First-principles data

AlSnCu (Ima2) | r2SCAN+SOC | density of electronic states g(E) within roughly 0.4 eV on either side of the Fermi level: 0.295 states/eV per atom | energy of mixing ΔE_mix (reference states: Al₂Cu and Sn₂Cu, both in space group I4/mcm): 60.30 meV per atom
Cd2 Hg3 S3 Se2 (Imm2), +2.4% equibiaxial strain in (001), other strain components zero | PBEsol | min. optical phonon freq. at Γ (imag. as negative): 24.90 cm^-1
HfCuZn2 (F-43m) | PET-OMat-S (machine-learned potential) | bulk modulus K: 113 GPa
Li1 O8 (C2) | HSE12s (remark: doubtful: it relaxed to a cell whose proportions differ from the given one's by over 8%) | volume per atom: 10.5 Å3/atom
Cs1 H1 I2 (I4/mcm) | LDA | orientationally averaged effective hole mass (harmonic average): 0.878 m₀
Ga6 La1 Pd1 (P4/mmm) | PBEsol | enthalpy of formation: -0.56 eV atom⁻¹
Pt3 Ru1 (I4/mmm) | PBEsol | density of electronic states g(E) within roughly 0.2 eV on either side of the Fermi level: 1.315 states/eV per atom | ⟨vF⟩: 3.665 10⁵ m/s | unscreened plasma energy averaged over polarisation directions: 6.405 eV | in-plane Drude plasma frequency: 7.031 eV | ħω_p,c: 4.920 eV | direction-averaged ρλ: 5.744 10⁻¹⁶ Ω m²
Ca3Cd (Pm-3m) | LDA (remark: doubtful) | ⟨vF⟩: 2.752 10⁵ m/s
C16 RhZr₂ | r2SCAN | density of electronic states g(E) within roughly 0.2 eV on either side of the Fermi level: 1.290 states/eV per atom
Co1 Fe3 Ni2 (C2/m) | WC | density of electronic states g(E) within roughly 0.4 eV on either side of the Fermi level: 1.192 states/eV per atom | spin polarisation of the electronic states near the Fermi level: -9.66 % | largest atomic spin magnetic moment: 2.504 Bohr magnetons
Hg3 Se4 Te2 Zn3 (Cm), external pressure of 1.5 GPa | r2SCAN | unit-cell parameter a: 15.69 Å | length of lattice vector b: 4.249 Å | length of lattice vector c: 10.17 Å | D_calc: 6.964 g cm⁻³ | mean nearest-neighbour distance: 2.527 Å | shortest Zn–neighbor distance in the first coordination shell: 2.430 Å
Cl6 Hg1 Pt1 (C2/m) | rVV10 | orientationally averaged effective hole mass (harmonic average): 1.902 m₀ | arithmetic mean of the Voigt and Reuss shear moduli: 8.48 GPa | polycrystalline Young's modulus (Hill): 22.88 GPa | VRH Poisson's ratio: 0.350
Ag3 Al1 (Imm2) | RPA@r2SCAN (remark: doubtful: it includes the strain energy of another functional's geometry) | enthalpy of formation: -0.05 eV atom⁻¹
Co1 Nb10 Rh1 (C2/m) | SevenNet-l3i5 (machine-learned potential) | bulk modulus K: 184 GPa
Li2GaScO4 (I-4), on the lattice of Li2GaAlO4 | MACE-MPA-0 (machine-learned potential) (remark: without LO-TO splitting) | highest Γ-point phonon frequency: 662 cm^-1
ordered Hf₀.₅Zr₀.₅Al₂ (F4̄3m) | r2SCAN | volume per atom: 17.3 Å3/atom